DFT-r2SCAN gives TiAl12 in Im-3 a mass density of 2.81 g cm⁻³, a formation energy with respect to competing phases of 80 meV/atom, an atomization energy per atom of 3.73 eV atom⁻¹ and a N(E$_F$) of 0.66 per eV per atom.
r2SCAN+rVV10 predicts that NaSnN in P63mc has a mass density of 4.96 g cm⁻³, a formation energy with respect to competing phases of 18 meV/atom and an atomization energy per atom of 3.33 eV atom⁻¹.
DFT-r2SCAN predicts that Si3C3H4 in C2221 has a mass density of 2.03 g cm⁻³, a formation energy with respect to competing phases of 52 meV/atom and an atomization energy per atom of 4.81 eV atom⁻¹.
r2SCAN+rVV10 predicts that Mg$_6$SnSe$_8$ in No. 225 has a mass density of 4.57 g cm⁻³, a formation energy with respect to competing phases of 2 meV/atom and an atomization energy per atom of 3.66 eV atom⁻¹.
r2SCAN+U predicts that BaSr$_2$TiO$_5$ in No. 130 has a mass density of 5.11 g cm⁻³ and a formation energy with respect to competing phases of 24 meV/atom.
DFT-r2SCAN predicts that Ta3PtGa2C in Fd-3m has a mass density of 14.61 g cm⁻³, a formation energy with respect to competing phases of -49 meV/atom, an atomization energy per atom of 6.80 eV atom⁻¹ and a N(E$_F$) of 0.40 per eV per atom.
r2SCAN+rVV10 predicts that Na$_{12}$Ag$_3$GaCl$_{16}$ in No. 229 has a mass density of 2.95 g cm⁻³ and an atomization energy per atom of 3.25 eV atom⁻¹.
DFT-r2SCAN gives K$_2$Sc$_{12}$Ge$_3$PS$_{11}$ in No. 1 a mass density of 3.27 g cm⁻³, a formation energy with respect to competing phases of 18 meV/atom, an atomization energy per atom of 5.21 eV atom⁻¹ and a N(E$_F$) of 0.12 per eV per atom.
HSE06+D3 predicts that PdMo$_{13}$S$_{26}$ in No. 2 has a mass density of 5.31 g cm⁻³ and a formation energy with respect to competing phases of 34 meV/atom.
DFT-r2SCAN predicts that NiCr$_3$Ru$_4$(BO$_3$)$_8$ in No. 1 has a mass density of 5.08 g cm⁻³, a formation energy with respect to competing phases of 37 meV/atom, an atomization energy per atom of 6.01 eV atom⁻¹ and a N(E$_F$) of 0.14 per eV per atom.
r2SCAN+U predicts that CuMn$_2$O$_4$ in No. 74 has a mass density of 5.37 g cm⁻³ and a N(E$_F$) of 0.089 per eV per atom. As measured, CuMn2O4 (Fd-3m) has a density of 5270 kg/m³.
DFT-r2SCAN predicts that Y$_4$Pt$_9$Al$_{24}$ in No. 2 has a mass density of 7.33 g cm⁻³, a formation energy with respect to competing phases of -56 meV/atom, an atomization energy per atom of 5.15 eV atom⁻¹ and a N(E$_F$) of 0.19 per eV per atom.
DFT-r2SCAN gives Ag$_4$ZrSnS$_6$ in No. 143 a mass density of 5.33 g cm⁻³, a formation energy with respect to competing phases of 20 meV/atom and an atomization energy per atom of 3.81 eV atom⁻¹.
DFT-r2SCAN predicts that Ba$_2$PtH$_2$ in No. 62 (NM calculation) has a mass density of 6.43 g cm⁻³ and an atomization energy per atom of 3.52 eV atom⁻¹.
DFT-r2SCAN predicts that NbB$_2$ in No. 12 has a mass density of 6.52 g cm⁻³, an atomization energy per atom of 6.85 eV atom⁻¹ and a N(E$_F$) of 0.276 per eV per atom. Experiment gives NbB2 (hexagonal, P6/mmm) a density of 6.97 g/cm³ and a cohesive energy of 7.05 eV per atom (atomization energy from thermochemical data at 298 K).
DFT-r2SCAN predicts that CuTi$_2$N$_3$ in No. 166 has a mass density of 5.16 g cm⁻³ and an atomization energy per atom of 5.86 eV atom⁻¹.
DFT-r2SCAN predicts that HfO$_2$ in No. 148 has a mass density of 9.42 g cm⁻³, a formation energy with respect to competing phases of 144 meV/atom and an atomization energy per atom of 7.71 eV atom⁻¹. As measured, HfO2 (monoclinic, P21/c) has a cohesive energy of 7.6959 eV per atom (0 K). As measured, HfO2 (phase not stated) has a density of 10.2 g/cm³.
r2SCAN+rVV10 gives Yb$_4$Mg$_2$Sb$_2$S$_3$ in No. 164 a mass density of 6.80 g cm⁻³, a formation energy with respect to competing phases of 131 meV/atom and an atomization energy per atom of 4.11 eV atom⁻¹.
DFT-r2SCAN gives Sr$_2$La$_4$Cu$_4$O$_{13}$ in No. 65 a mass density of 6.63 g cm⁻³, an atomization energy per atom of 5.58 eV atom⁻¹ and a N(E$_F$) of 0.075 per eV per atom.
DFT-r2SCAN gives Mg$_3$Ti$_4$N$_4$ in No. 164 a mass density of 3.91 g cm⁻³, a formation energy with respect to competing phases of 104 meV/atom, an atomization energy per atom of 5.22 eV atom⁻¹ and a N(E$_F$) of 0.23 per eV per atom.
DFT-r2SCAN gives YOsIr in No. 166 a mass density of 14.61 g cm⁻³, a formation energy with respect to competing phases of 2 meV/atom, an atomization energy per atom of 7.06 eV atom⁻¹ and a N(E$_F$) of 0.79 per eV per atom.
DFT-r2SCAN gives Ni3GaSi5 in C2/c a mass density of 5.42 g cm⁻³, a formation energy with respect to competing phases of -8 meV/atom, an atomization energy per atom of 4.84 eV atom⁻¹ and a N(E$_F$) of 0.17 per eV per atom.
DFT-r2SCAN gives CaSi2S5 in I-42d a mass density of 2.34 g cm⁻³, a formation energy with respect to competing phases of 57 meV/atom and an atomization energy per atom of 4.42 eV atom⁻¹.
DFT-r2SCAN predicts that TaMnGe in No. 189 has a mass density of 11.40 g cm⁻³, a formation energy with respect to competing phases of -35 meV/atom, an atomization energy per atom of 5.36 eV atom⁻¹ and a N(E$_F$) of 0.40 per eV per atom.
r2SCAN+rVV10 gives stannite Cu$_2$HgSiTe$_4$ in No. 121 a mass density of 6.53 g cm⁻³, a formation energy with respect to competing phases of 0 meV/atom and an atomization energy per atom of 3.11 eV atom⁻¹. Measurements on it find a density of 6.551 g/cm³ (stannite, 300 K, X-ray).
r2SCAN+rVV10 gives Na$_2$InGaTe$_4$ in No. 121 a mass density of 5.19 g cm⁻³, a formation energy with respect to competing phases of 3 meV/atom and an atomization energy per atom of 2.96 eV atom⁻¹.
DFT-r2SCAN gives 4H-Si a mass density of 2.31 g cm⁻³, a formation energy with respect to competing phases of 4 meV/atom and an atomization energy per atom of 4.66 eV atom⁻¹. In experiments on Si (Fd-3m), the cohesive energy is 455.6 kJ/mol (298 K). In experiments on Si (diamond, Fd-3m), the density is 2.329 g/cm³ (300 K).
r2SCAN+rVV10 gives Mg$_2$CdS$_3$ in No. 36 a mass density of 3.07 g cm⁻³, a formation energy with respect to competing phases of 31 meV/atom and an atomization energy per atom of 3.72 eV atom⁻¹.
r2SCAN+rVV10 gives cinnabar-type HgSe a mass density of 8.89 g cm⁻³ and an atomization energy per atom of 1.98 eV atom⁻¹. Measurements on HgSe (F-43m) find a cohesive energy of 1.82 eV per atom (298 K). Measurements on HgSe (tiemannite, F-43m) find a density of 8.19 g/cm³.
DFT-r2SCAN gives Ta$_3$C$_2$As$_2$ in No. 164 a mass density of 11.72 g cm⁻³, an atomization energy per atom of 6.80 eV atom⁻¹ and a N(E$_F$) of 0.403 per eV per atom.
r2SCAN+rVV10 predicts that beta-SnSe has a mass density of 6.21 g cm⁻³, a formation energy with respect to competing phases of 20 meV/atom and an atomization energy per atom of 3.54 eV atom⁻¹. Experimentally, SnSe (Pnma) has a cohesive energy of 619 kJ/mol, or 3.21 eV per atom (heats of formation). Experimentally, SnSe (orthorhombic distorted rock salt, Pnma) has a density of 6.18 g/cm³ (300 K).
DFT-r2SCAN predicts that BeGeP$_2$ in No. 122 has a mass density of 3.41 g cm⁻³, a formation energy with respect to competing phases of -41 meV/atom and an atomization energy per atom of 3.95 eV atom⁻¹.